FeHLi3O8P2 (P-1, No. 2)
functional: r²SCAN+U shifted to the HSE06 gap
n (λ = 589 nm, E at 19° to c): 1.65
principal refractive index at 589 nm (35° from a): 1.67
principal refractive index at 589 nm (55° from a): 1.71

C4H20N4O6P2Zn (P21/c, No. 14)
functional: r²SCAN+rVV10 shifted to the HSE06 gap
principal refractive index at 589 nm (24° from a): 1.62
index of refraction for b-polarized light (589 nm): 1.65
n (λ = 589 nm, E at 23° to c): 1.65

CsRbCu2ZrSe4 (P2)
functional: r²SCAN+rVV10 shifted to the HSE06 gap
refractive index at 589 nm normal to the ab plane: 2.39
index of refraction for b-polarized light (589 nm): 2.57
a-axis refractive index at 589 nm: 2.57

BPSe4 (I222, No. 23)
functional: r²SCAN+rVV10 shifted to the HSE06 gap
a-axis refractive index at 589 nm: 2.99
index of refraction for b-polarized light (589 nm): 2.42
index of refraction for c-polarized light (589 nm): 2.44

InSbSe5Sr2 (Cmc21, No. 36)
functional: r²SCAN+rVV10 shifted to the HSE06 gap
a-axis refractive index at 589 nm: 3.60
index of refraction for b-polarized light (589 nm): 3.10
index of refraction for c-polarized light (589 nm): 3.63

Br4Li2Sr (C2/m, No. 12)
functional: r²SCAN+rVV10 shifted to the HSE06 gap
n (λ = 589 nm, E at 25° to c): 1.72
principal refractive index at 589 nm (11° from a): 1.73
index of refraction for b-polarized light (589 nm): 1.74

Br2Cl2NbORb (C2, No. 5)
functional: r²SCAN+rVV10 shifted to the HSE06 gap
index of refraction for b-polarized light (589 nm): 1.97
principal refractive index at 589 nm (31° from a): 2.10
n (λ = 589 nm, E at 50° to c): 2.25

GdAuOSe (Cmme)
functional: r²SCAN shifted to the HSE06 gap
a-axis refractive index at 589 nm: 3.47
index of refraction for b-polarized light (589 nm): 3.72
index of refraction for c-polarized light (589 nm): 3.03

BaO8V3 (P-1, No. 2)
functional: r²SCAN+U shifted to the HSE06 gap
refractive index n for 589 nm light polarised nearly perpendicular to (010): 2.18
n (λ = 589 nm, E at 44° to c): 2.20
principal refractive index at 589 nm (26° from a): 2.30

Cs2Ge3O9Zr (P63/m, No. 176)
functional: r²SCAN shifted to the HSE06 gap
RI at 589 nm (polarization ⊥ c): 1.74
index of refraction for c-polarized light (589 nm): 1.78

C14H4N2O8Zn2 (P42/mnm, No. 136)
functional: r²SCAN+rVV10 shifted to the HSE06 gap
RI at 589 nm (polarization ⊥ c): 1.52
index of refraction for c-polarized light (589 nm): 1.77

F3HTl2 (Immm, No. 71)
functional: r²SCAN+rVV10 shifted to the HSE06 gap
a-axis refractive index at 589 nm: 1.84
index of refraction for b-polarized light (589 nm): 1.97
index of refraction for c-polarized light (589 nm): 1.86